Calculated properties

1. tetragonal Al2CuPt3 (P4/mmm, tetragonal), neutral Cu_Al, 24-atom cell, from the pure elements: r²SCAN formation energy 1.08 eV
2. Ta2CSi (P63/mmc), neutral Ta interstitial, 32-atom cell, from the pure elements: PBEsol formation energy 2.64 eV
3. tetragonal Zn4Rh3Mn (P4/mmm, tetragonal), neutral V_Mn, 32-atom cell, from the pure elements: r2SCAN+rVV10 formation energy 0.90 eV
4. tetragonal InCu2Pt9 (P4/mmm, tetragonal), neutral V_Pt (site 3 of 4), 24-atom cell, from the pure elements: MS2 (remark: doubtful: it includes the strain energy of another functional's geometry) formation energy 2.07 eV
5. tetragonal V7Ge (I4/mmm, tetragonal), neutral Vac_V (site 1 of 3), 32-atom cell, Ge-rich: HSE06 (remark: doubtful: it includes the strain energy of another functional's geometry) formation energy 1.71 eV
6. hexagonal GaZnIr (P-62m, hexagonal), neutral V_Zn, 27-atom cell, from the pure elements: optPBE-vdW (remark: doubtful: it includes the strain energy of another functional's geometry) formation energy 1.06 eV
7. triclinic Nb3Te5 (P1, triclinic), neutral V_Te (site 8 of 10), 32-atom cell, Te-rich: HSE06 (remark: doubtful: it includes the strain energy of another functional's geometry) formation energy 3.84 eV
8. GeSi4C5 (C2), neutral C-on-Si antisite (3-fold site), 40-atom cell, from the pure elements: HSE06 (remark: doubtful: it includes the strain energy of another functional's geometry) formation energy 2.86 eV